First-principles data

aqueous half-reaction [Cu(C2H3N3)2(H2O)3]²⁺ + e⁻ ⇌ [Cu(C2H3N3)2(H2O)]⁺ + 2 H2O, ligand, in any protonation state: 1,2,4-triazole | r2SCAN-D4/SMD//B3LYP-D4 with 12 explicit outer waters (remark: the method's mean absolute error on like measurements is 0.30 V) | standard electrode potential vs SHE: 0.12 V
bixbyite indium oxide [Ia-3, cubic], P-on-O substitution, spin-polarized, total moment 1 μB at charge state +2 and 0 μB at charge state +1 | DFT-HSE06 (remark: it has rearranged away from the named sites; one charge is never the lowest (negative U)) | charge-state transition level (+1/+2) referenced to the VBM: 1.54 eV | charge-state transition level (+1/+2) under the CBM: 1.07 eV
ZnO (zinc oxide), complex of a Ga-on-Zn substitution and a Zn vacancy, charge +1, spin 1, about Cs symmetry, nucleus: Zn with 4 O at 1.93 to 2.01 Å, 2.01 Å from the atom with the most spin, mean of 2 alike | r2SCAN on HSE06 geometries | zinc-67 nuclear quadrupole coupling constant (NQCC): 11.4 MHz | N↑ − N↓ in the atom's Voronoi cell: 0.016 electrons
one additional Cu atom in an amorphous borosilicate network with four B atoms per 15 Si atoms, E_F = E_CBM − E_g/2 | DFT-r2SCAN (remark: not checked against measurements; the glass is a bond-switching model) | minimum-energy charge state q: 1 e